Simulation summary

When W2AgLuO8 [C2/m] is calculated with r²SCAN, the nearest neighbours (W–O) is 1.77 Å, the nearest neighbours (Lu–O) is 2.25 Å and the nearest neighbours (Ag–O) is 2.31 Å. We ran r²SCAN on NaHg2O2Br [P6222] and found that its nearest neighbours (Hg–O) is 2.02 Å, its nearest neighbours (Na–O) is 2.35 Å and its nearest neighbours (Hg–Br) is 3.24 Å. When Ag3TlNa2Br6 [C2/m] is calculated with r2SCAN+rVV10, the nearest neighbours (Ag–Br) is 2.79 Å, the nearest neighbours (Na–Br) is 2.94 Å and the nearest neighbours (Tl–Br) is 3.16 Å. We ran r²SCAN on Zn2CdK3F9 [P-3m1] and found that its nearest neighbours (Zn–F) is 2.01 Å, its nearest neighbours (Cd–F) is 2.19 Å and its nearest neighbours (K–F) is 2.91 Å. We ran r2SCAN+rVV10 on C15H11Br2CuN2O [P-1] and found that its nearest neighbours (Cu–Br) is 2.39 Å. When Co2Zr3Mg [P4/mmm] is calculated with r²SCAN, the nearest neighbours (Zr–Co) is 2.77 Å and the nearest neighbours (Mg–Zr) is 3.14 Å. When ZrSi2 (zirconium disilicide) [Pnma] is calculated with r²SCAN, the nearest neighbours (Si–Si) is 2.43 Å and the nearest neighbours (Zr–Si) is 2.75 Å. We ran r²SCAN on Y2Ru3Sn5 [Ibam] and found that its nearest neighbours (Ru–Sn) is 2.57 Å and its nearest neighbours (Y–Sn) is 3.24 Å. When C10H18CdN4O8 [C2/m] is calculated with r2SCAN+rVV10, the nearest neighbours (N–Cd) is 2.31 Å. When Al3Au2Sr3 [Cmcm] is calculated with r²SCAN, the nearest neighbours (Au–Al) is 2.61 Å, the nearest neighbours (Sr–Al) is 3.23 Å and the nearest neighbours (Sr–Au) is 3.33 Å. When V2Li2O5F2 [Cc] is calculated with r²SCAN, the nearest neighbours (V–O) is 1.60 Å, the nearest neighbours (Li–F) is 1.84 Å and the nearest neighbours (V–F) is 1.95 Å. When GaRhRuV [P4mm] is calculated with r²SCAN, the nearest neighbours (V–Ru) is 2.56 Å and the nearest neighbours (Rh–Ga) is 2.59 Å.